compound	symmetry	functional	result
MoO10Pu4	R-3m, no. 166	r²SCAN	hole mass (in the ab plane) 3.3 m_e
K4NaF5	R-3m	r²SCAN	electrons per atom (filled shells, K 3p) 6.0; band centre from the valence band top (filled shells, K 3p) -9.72 eV; electrons per atom (filled shells, F 2p) 5.8; band centre from the valence band top (filled shells, F 2p) -0.41 eV
Co2Ti3W	P4/mmm, no. 123	r²SCAN	field gradient Vzz (W) 20.4 ×10²¹ V/m²; field gradient's asymmetry (W) 0.00; field gradient Vzz (Co) -2.40 ×10²¹ V/m²; field gradient's asymmetry (Co) 0.00; quadrupole coupling size (Co) 24.4 MHz; highest NQR line (Co) 5.23 MHz
CaInY2	P4/mmm, no. 123	r²SCAN	colour CIELAB (L*) 75; colour CIELAB (a*) 6; colour CIELAB (b*) 5; colour CIELAB (C*) 8
HfMn2O8W	Cmmm, no. 65	r²SCAN+U	shear modulus 81.0 GPa; Young's modulus 208 GPa; Poisson ratio 0.28; density 7.23 g/cm³; hydrostatic bulk modulus 140 GPa; universal anisotropy index 3.2
AlLa5Sn2	I4/mcm, no. 140	r²SCAN	states at Fermi level with spin-orbit coupling 0.74 per eV per atom
Fe6Sn6Ti	P6/mmm, no. 191	r²SCAN	permittivity at 633 nm (ε1) 1.9; permittivity at 633 nm (ε2) 31
O7Pu2Rb2Sr	I4/mmm, no. 139	r²SCAN	electron mass (in the ab plane) 5.1 m_e
PtSr	Cmcm, no. 63	r²SCAN	mean Bader charge (Sr) 1.35 e; mean Bader charge (Pt) -1.35 e
OsP4Rb6	P63mc, no. 186	r²SCAN+rVV10	mean Bader basin volume (Rb) 32.4 Å³; mean Bader basin volume (Os) 21.4 Å³; mean Bader basin volume (P) 40.3 Å³
Na3As-type rubidium antimonide	-	r²SCAN+rVV10	bulk over shear modulus 2.01; longitudinal sound speed 2.47 km/s; transverse sound speed 1.35 km/s; mean sound speed 1.51 km/s; Debye temperature 123 K; minimum lattice thermal conductivity 0.22 W/(m K)
Te2Ti6V	P-62m, no. 189	r²SCAN	volume 18.0 Å³ per atom
AlMg5Zn6	Immm, no. 71	r²SCAN	nearest neighbours (Zn–Al) 2.68 Å; nearest neighbours (Mg–Zn) 2.77 Å
O2Rb6Se	C2/m, no. 12	r²SCAN+rVV10	electron mass (at 11° from the normal to the bc plane) 0.39 m_e; electron mass (along b) 0.41 m_e; electron mass (at 11° from c) 0.43 m_e
CsKTe	P4/nmm	r²SCAN	r2SCAN gap without the coupling 2.57 eV
Ga2Rb4S5	P-1, no. 2	r²SCAN+rVV10	electron mass (at 7° from the normal to the ab plane) 0.32 m_e; electron mass (at 7° from [1−10]) 0.36 m_e; electron mass (at 9° from [110]) 0.41 m_e
Cr3Pt12Ta	P4/mmm, no. 123	r²SCAN	net spin moment (with spin-orbit coupling) 9.35 μB per formula unit
DyK2S4Tm	P2/m, no. 10	r²SCAN+rVV10	distance to the next valence band 0.00 eV
Ga3RhTi4	P4/mmm, no. 123	r²SCAN	mean Bader basin volume (Ti) 11.3 Å³; mean Bader basin volume (Rh) 21.2 Å³; mean Bader basin volume (Ga) 19.0 Å³
Ni2TiY	P4/mmm, no. 123	r²SCAN	states at the Fermi level 0.65 per eV per atom
BiBr6Fr2Na	Fm-3m, no. 225	r²SCAN+rVV10	highest NQR line (Br) 79.0 MHz
Ba3Nb2O18P4	P-1, no. 2	r²SCAN	electron mass (along a) 3.8 m_e
Ta3B2S	P63/mmc	r²SCAN	interband ε2 (0.5 eV) 73; interband ε2 (0.75 eV) 53; interband ε2 (1 eV) 32; interband ε2 (1.25 eV) 20; interband ε2 (1.5 eV) 18; interband ε2 (2 eV) 18
HfReSi2	Pbam	r²SCAN	computed band gap with spin-orbit coupling 0.00 eV